a dielectric-dependent hybrid + SOC run on junction between NaTaO3 and La0.5Y0.5Al0.75Sc0.25O3, (001) orientation, at the in-plane lattice constant of SrTiO3 (remark: this method failed a lab check: barrier for electrons) finished: CBO (La0.5Y0.5Al0.75Sc0.25O3 relative to NaTaO3) = 2.58 eV
HSE06 + SOC run on junction between Al0.625Ga0.375Sb and AlAs0.125Sb0.875, (001) orientation, at the in-plane lattice constant of Al0.8125Ga0.1875Sb finished: CBO (AlAs0.125Sb0.875 relative to Al0.625Ga0.375Sb) = -0.0561 eV, VBO (Al0.625Ga0.375Sb relative to AlAs0.125Sb0.875) = 0.195 eV, calculated bandgap of Al0.625Ga0.375Sb = 1.30 eV, calculated bandgap of AlAs0.125Sb0.875 = 1.44 eV
HSE06 + SOC run on junction between Al0.375Ga0.625Sb and In0.875Al0.125As, (001) orientation, at the in-plane lattice constant of AlSb finished: CBO (In0.875Al0.125As relative to Al0.375Ga0.625Sb) = -1.01 eV, VBO (Al0.375Ga0.625Sb relative to In0.875Al0.125As) = 0.388 eV, calculated bandgap of Al0.375Ga0.625Sb = 0.971 eV, calculated bandgap of In0.875Al0.125As = 0.349 eV
HSE06 + SOC run on junction between AlAs0.4375P0.5625 and GaAs0.5625P0.4375, (001) orientation, at the in-plane lattice constant of GaAs0.5625P0.4375 finished: CBO (GaAs0.5625P0.4375 relative to AlAs0.4375P0.5625) = 0.519 eV, VBO (AlAs0.4375P0.5625 relative to GaAs0.5625P0.4375) = -0.649 eV, calculated bandgap of AlAs0.4375P0.5625 = 2.05 eV, calculated bandgap of GaAs0.5625P0.4375 = 1.92 eV